DFT results

| crystal | symmetry | system | theory | remark | computed E_gap [eV] | experiment |
|---|---|---|---|---|---|---|
| intermetallic Ti₃MoRu₃Co | P4mm, #99 | (100) biaxial strain, ε = +3% | HSE06 hybrid DFT | - | 0.00 | - |
| Ti₃CoNi₂Si₃ (titanium cobalt nickel silicide) | P3m1, #156 | - | OFR2 | - | 0.00 | - |
| ordered NbGa₀.₇₅Al₀.₂₅ | Pmm2, #25 | - | r2SCAN meta-GGA | - | 0.00 | - |
| Y₂Cu₂Te (yttrium copper telluride) | P6̄m2, #187 | - | HSEsol | - | 0.00 | - |
| MnVO₄ (manganese vanadium oxide) | Pmc2₁, #26 | - | DFT (PBEsol) | - | 0.00 | - |
| intermetallic CdNi₂ | Pnma, #62 | - | HSE06 hybrid DFT | doubtful: the cell isn't fully relaxed | 0.00 | - |
| ordered SnS₀.₇₅Te₀.₂₅ | Cmmm, #65 | - | optB86b-vdW | - | 0.00 | - |
| SbAl₄PAs₄ | Imm2, #44 | 4 GPa | mBEEF | - | 0.00 | - |
| PdGeS₂Se | C2/m, #12 | - | r2SCAN+rVV10 | - | 1.23 | - |
| Mg₂Si₂SbPAs₂ | C2, #5 | constrained to the Cd₂Si₂SbPAs₂ lattice | DFT (PBEsol) | - | 1.02 | - |
| C₉H₁₀N₂ | P2₁, #4 | - | DFT-LDA | - | 4.03 | - |
| SO2 | Aea2 | - | HSE06+D3 | - | 4.54 | - |
| RbKCu₄Cl₄I₂ | Pm, #6 | (100) biaxial strain, ε = +4.5% | HSE06 hybrid DFT | - | 3.39 | - |
| CO2 | Cmce | - | HSE06 hybrid DFT | - | 8.44 | - |
| C10H8Cl2CuI2N2 | P-1 | +0.5% uniaxial strain along [100] | HSE06+D3(BJ) | - | 2.97 | - |
| GaAs | P2/m | - | WC | - | 0.00 | GaAs (phase not stated): band gap = 1.4 eV (cesiated surface) |
| YGa3 | Pm-3m | - | r2SCAN meta-GGA | - | 0.00 | - |
| Sr₂La₂NiW₂O₁₂ | R3̄m, #166 | 5 GPa | HSE06 hybrid DFT | - | 3.89 | - |
| Y2ZnMnO6 | C2/m | spins ferromagnetic | HSE06 hybrid DFT | - | 3.50 | - |
| Heusler CeAu₂In | - | - | HSE06 hybrid DFT | - | 0.00 | - |
| intermetallic Ni₄CuAgIn₆ | P2/m, #10 | +0.8% axial strain in the [100] direction | vdW-DF2 | - | 0.00 | - |
| intermetallic MgPtNiIn | F4̄3m, #216 | -1% axial strain in the [111] direction | r2SCAN meta-GGA | - | 0.00 | - |
| wurtzite germanium carbide | P6₃mc, #186 | (0001) biaxial strain, ε = -0.75% | GW (G₀W₀@PBE) | - | 3.12 | - |
| B2 TiRu | - | -1.5% axial strain in the [111] direction | HSEsol | - | 0.00 | unstrained TiRu (B2, Pm-3m): band gap = 0 eV (a metal, no gap) |
| InGa₅Al₂P₂As₆ | Fmm2, #42 | (001) biaxial strain, ε = -3% | HSE06 hybrid DFT | - | 1.66 | - |
| MnFeRhGe | F-43m | -2.4% biaxial strain in the (111) plane | HISS | - | 0.00 | - |
| TiMoN₂ (titanium molybdenum nitride) | R3̄m, #166 | - | optPBE-vdW | - | 0.00 | - |
| RbCuCrTe₂ (rubidium copper chromium telluride) | I4̄m2, #119 | - | DFT (PBEsol) | - | 0.00 | - |
| YCO | C2/m, #12 | - | HSE06 hybrid DFT | - | 4.32 | - |
| Ge₃SeTe₂ | P3̄m1, #164 | - | SOGGA | doubtful: the gap is so narrow that the bands may be crossed or inverted | 0.08 | - |
| SrMnSeO₆ | P312, #149 | - | DFT (PBEsol) | - | 0.62 | - |
| C₂I₄O₂Pt₂ | C2/c, #15 | 4 GPa | r2SCAN0 | - | 3.13 | - |